Simulation summary

1. monoclinic hafnium oxide (P21/c), Sc dopant on a Hf site next to an O vacancy defect (ScHf–VO), charge 0, spin 1/2, on the O site with 3 Hf at a mean 2.08 Å, about C1 symmetry, nucleus: Hf with 6 O at 2.03 to 2.22 Å, with the most spin: r²SCAN on HSE06 geometries Voronoi spin population of the atom 0.287 electrons
2. adsorbed Al(C2H5)Cl2 on Al-terminated NiAl(100): r²SCAN+rVV10//rev-vdW-DF2 (remark: the same calculation in rev-vdW-DF2 missed its lab check on binding energies) adsorption free energy in the harmonic approximation at 200 °C and 10 Pa -1.43 eV, adsorption free energy in the harmonic approximation at 300 °C and 10 Pa -1.16 eV, adsorption free energy in the harmonic approximation at 400 °C and 10 Pa -0.90 eV
3. bare (100) face of MgO, F atom (bonded to B, and to Mg of the surface; one of 2 alike) of intact adsorbed BF3, θ = 0.71 nm⁻²: r²SCAN ΔSCF on r²SCAN+rVV10 geometries (remark: not checked against measurements) F 1s core-electron binding energy shift (ΔCEBE) relative to F bound to B in an isolated BF3 molecule -3.80 eV, F 1s CLS in the initial-state approximation, relative to F bonded to B in isolated BF3 molecules -2.10 eV, final-state relaxation contribution to the F 1s chemical shift from fluorine bonded to boron in the free BF3 molecule -1.70 eV
4. gas-phase dissociative electron attachment e⁻ + SeH(NHtBu) → SeH⁻ + NHtBu: r²SCAN-D4//ωB97X-D3(BJ) (remark: not checked against measurements) minimum energy thermochemically required for the reaction at 0 K -0.05 eV
5. clean amorphous InGaZnO4 surface, band of the umbrella of CH3 bonded to Ga (one mode per cell) at the reacting site before the step AlMe2* → AlMe* + Me* (earlier: AlMe3 monomer dissociates at its bond to Me), 1.2 nm² per periodic cell: r²SCAN+rVV10 (remark: not checked against measurements; one small patch, and a learned potential made the glass) per-cell infrared absorption intensity for light polarized normal to the surface 1.5 km/mol
6. surface reaction SiH2Cl2_ad → SiH2Cl_ad + Cl_ad on Si-terminated CoSi2(111) in the presence of 5.4 coadsorbed Co per nm², slab cell with a surface area of 1.12 nm²: harmonic transition-state theory on rev-vdW-DF2 (remark: this method missed its lab check on clean surfaces' barriers; the barrier may be far too high, as the path may not begin at the reactant's lowest pose; the program warned about an electronic state) log10 of the site-normalized backward rate constant in s⁻¹ at unit coverages, 300 °C -6.5, log10 of the reactive sticking coefficient at 300 °C -0.1
7. β-ZrF4 (100) surface, ligand transfer F* + SiHCl(CH3)2 → H* + SiFCl(CH3)2, which hands H to a top Zr atom (originally bonded to 6 F), 1.54 nm² slab cell: transition-state theory on ωB97M-V//r²SCAN+rVV10 (remark: r2SCAN+rVV10 missed its lab check on barriers; a lower path may exist; the products lie above the transition state) log10 of the pseudo-first-order rate constant in s⁻¹ per free site, from the gas at 1 Torr and 150 °C -4.7, log10 of the pseudo-first-order rate constant in s⁻¹ per free site, from the gas at 1 Torr and 250 °C -3.9, log10 of the pseudo-first-order rate constant in s⁻¹ per free site, from the gas at 1 Torr and 350 °C -3.3, log10 of the rate constant (s⁻¹) from the adsorbed state at 150 °C 0.4, log10 of the rate constant (s⁻¹) from the adsorbed state at 250 °C 2.6, log10 of the rate constant (s⁻¹) from the adsorbed state at 350 °C 4.0
8. In-Zn-O in the amorphous phase (In:Zn at. ratio 1:2), O atom (bonded to 1 In and 3 Zn at 1.97 to 2.15 Å), quenched sample no. 5, free of defects: LAK on r²SCAN geometries (remark: such values missed their lab check; a learned potential made the glass) C_Q(¹⁷O) 1.94 MHz
9. metal-insulator-metal stack (monoclinic HfO2(001), Ti3AlC(001) electrodes), O atom (bonded to 3 Hf at 2.00 to 2.14 Å; 2.7 Å from the defect's centre; 4.3 Å into the monoclinic HfO2(001) from the electrode's outer plane) at Mg on Hf's site (2.9 Å into the monoclinic HfO2(001) from the electrode's outer plane) in a stack: PBEsol ΔSCF on r²SCAN geometries (remark: atoms' shifts narrowly missed their lab check; one small model of the interface; the stack's own moments are left out; the shift's zero is unsure by a few tenths of an eV) O 1s XPS chemical shift relative to the average binding energy 3–5.5 Å from the metal electrode in defect-free monoclinic HfO2(001) -0.38 eV, initial-state O 1s binding-energy shift with respect to the mean peak position 3–5.5 Å from the metal in monoclinic HfO2(001) without the defect -0.48 eV, screening part of the O 1s XPS chemical shift, measured from the mean line position 3–5.5 Å away from the metal in (001)-oriented monoclinic HfO2 with the defect absent 0.10 eV
10. SiH3(NMe2) adsorbed on amorphous Si3N4 with 4.3 F and 4.3 NH per nm², coverage 0.86 × 10¹⁴ cm⁻², molecular state: RPBE-D3//r²SCAN+rVV10 (remark: not checked against measurements; one small patch, and a learned potential made the glass; the surface is metastable, as it has a lower form) adsorption energy (negative if bound) -0.66 eV
11. the gas-phase dissociative electron attachment e⁻ + Cu(acac)(PMe3) → Cu(PMe3) + acac⁻, acac: acetylacetonato: PBE0-D3(BJ)//ωB97X-D3(BJ) (remark: not checked against measurements) minimum energy thermochemically required for the reaction at 0 K 1.55 eV
12. zinc-blende Si0.5Ge0.5 (F-43m), Mn dopant on a Si site (MnSi), ordered alloy, charge state +1, spin S = 1, near-Td: DD-PBE0 on HSE06 geometries (remark: may be spin-contaminated) net unpaired spin on all germanium atoms combined -1.22 electrons, net unpaired spin on all manganese atoms combined 3.81 electrons, net unpaired spin on all silicon atoms combined -0.59 electrons